Simulation summary

formula	case	functional	remark	result
gas-phase reaction SiHF3 → SiF3 + H	-	CCSD(T)//PBE0-D3(BJ)	not checked against measurements	enthalpy change for the reaction at 298 K 422.7 kJ/mol
gas-phase reaction Si(OEt)4 + HF → SiF(OEt)3 + EtOH	-	PBE0-D3(BJ)	not checked against measurements	ΔH(298 K) of reaction -32.4 kJ/mol; reaction entropy at 298 K and 1 bar 57 J/(mol K)
gas-phase oxidative addition Rh(MeCp) + SiH2Cl2 → RhH(SiHCl2)(MeCp)	-	PBE0-D3(BJ)//ωB97X-D3(BJ)	the same calculation in ωB97M-V missed its lab check on transition metals' reaction enthalpies	molar reaction enthalpy ΔrH at T = 298 K -224.6 kJ/mol
gas-phase reaction C2H2 → CHC + H	-	ωB97M(2)//PBE0-D3(BJ)	-	enthalpy change for the reaction at 298 K 565.8 kJ/mol
homogeneous gas reaction InCl₃ + SiCl₃ → InCl₂ + SiCl₄ (abstraction route)	-	ωB97M-V//ωB97X-D3(BJ)	-	molar reaction enthalpy ΔrH at T = 298 K -103.8 kJ/mol; ΔG_rxn (100 °C, 1 bar) -99.2 kJ/mol; ΔG_rxn (200 °C, 1 bar) -98.3 kJ/mol; ΔG_rxn (300 °C, 1 bar) -97.4 kJ/mol; ΔG_rxn (400 °C, 1 bar) -96.5 kJ/mol
the gas-phase ligand exchange Nb(CH3)3Cl2 + BH3 → NbH(CH3)3Cl + BH2Cl	-	PBE0-D3(BJ)//ωB97X-D3(BJ)	not checked against measurements	molar reaction enthalpy ΔrH at T = 298 K 62.1 kJ/mol
the gas-phase reaction Se(NiPr2)2 → SeH(NiPr2) + iPrN=CMe2	-	ωB97M-V//PBE0-D3(BJ)	not checked against measurements	ΔH(298 K) of reaction 21.8 kJ/mol; ΔrG (298 K, 1 bar) -41 kJ/mol; ΔrG (500 K, 1 bar) -85 kJ/mol; ΔrG (700 K, 1 bar) -128 kJ/mol
the gas-phase reaction SiH3(NEt2) → SiH4 + EtN=CHMe	-	ωB97M-V//PBE0-D3(BJ)	not checked against measurements	ΔH(298 K) of reaction 113.1 kJ/mol; ΔrG (298 K, 1 bar) 69 kJ/mol; ΔrG (500 K, 1 bar) 38 kJ/mol; ΔrG (700 K, 1 bar) 7 kJ/mol
the gas-phase reaction Ga(OMe)3 + NH3 → Ga(NH2)(OMe)2 + MeOH	-	CCSD(T)//PBE0-D3(BJ)	not checked against measurements	ΔH(298 K) of reaction 14.3 kJ/mol
gas-phase ligand exchange between ZrF₄ and AlCl₃ to form ZrClF₃ and AlCl₂F	-	r2SCAN-D4//ωB97X-D3(BJ)	not checked against measurements	molar reaction enthalpy ΔrH at T = 298 K -1.7 kJ/mol
the gas-phase reaction Ti(CH3CH(CH3)O)4 → Ti(CH3CH(CH2)O)(CH3CH(CH3)O)2 + CH3CH(CH3)OH	-	RPBE//PBE0-D3(BJ)	not checked against measurements	enthalpy change for the reaction at 298 K 174.1 kJ/mol
the gas-phase reaction Ir(EtCp)(cod) → Ir(cyclo[C(CH2)CHCHCHCH])(cod) + CH3	cod: 1,5-cyclooctadiene	rev-vdW-DF2//PBE0-D3(BJ)	not checked against measurements	enthalpy change for the reaction at 298 K 316.5 kJ/mol